First-principles data

According to ωB97X-D3(BJ), gaseous VO(NH2)3 (name: triamidooxovanadium) has a stockholder (Hirshfeld) charge on V of 0.54 e, a stockholder (Hirshfeld) charge on O of -0.31 e and a Hirshfeld q(NH2) per ligand of -0.08 e.
According to ωB97X-D3(BJ), gaseous V(OMe)4 (name: tetramethoxovanadium) has a stockholder (Hirshfeld) charge on V of 0.56 e, a q_Hirshfeld per OCH₃ ligand of -0.14 e, a Hirshfeld spin population ρ_spin(V) of 0.93 and a sum of Hirshfeld atomic spin populations within each methoxy group of 0.02.
At the ωB97X-D3(BJ) level, gaseous VO2⁻ (triplet, anion of: vanadium dioxide) shows a stockholder (Hirshfeld) charge on V of 0.07 e, a Hirshfeld charge on each O atom of -0.54 e, a Hirshfeld spin population ρ_spin(V) of 2.06 and a spin population (Hirshfeld) of each oxygen atom of -0.03.
According to ωB97X-D3(BJ), gaseous V(NH2)4 (name: tetraamidovanadium) has a stockholder (Hirshfeld) charge on V of 0.48 e, a Hirshfeld q(NH2) per ligand of -0.12 e, a Hirshfeld spin population ρ_spin(V) of 0.98 and a spin population per NH2 ligand (Hirshfeld) of 0.01.
According to ωB97X-D3(BJ), gaseous VOCl⁻ (quartet, anion of: chlorooxovanadium) has a stockholder (Hirshfeld) charge on V of -0.04 e, a stockholder (Hirshfeld) charge on O of -0.53 e, a stockholder (Hirshfeld) charge on Cl of -0.43 e, a Hirshfeld spin population ρ_spin(V) of 3.04, a Hirshfeld spin population ρ_spin(O) of -0.09 and a Hirshfeld spin population ρ_spin(Cl) of 0.04.
At the ωB97X-D3(BJ) level, gaseous V(SH)4⁻ (triplet, anion of: tetrakis(sulfanyl)vanadium) shows a stockholder (Hirshfeld) charge on V of 0.15 e, a Hirshfeld fragment charge per hydrosulfido ligand of -0.29 e, a Hirshfeld spin population ρ_spin(V) of 1.86 and a Hirshfeld spin population on each sulfanyl ligand of 0.03.
According to ωB97X-D3(BJ), gaseous VO(OH)2⁻ (triplet, anion of: dihydroxooxovanadium) has a stockholder (Hirshfeld) charge on V of 0.25 e, a Hirshfeld partial charge on the terminal oxygen bound to the central vanadium of -0.54 e, a Hirshfeld charge per hydroxo ligand of -0.36 e, a Hirshfeld spin population ρ_spin(V) of 1.98, an unpaired spin population on the terminal O of the central V from Hirshfeld analysis of -0.07 and a Hirshfeld spin population per hydroxo ligand of 0.05.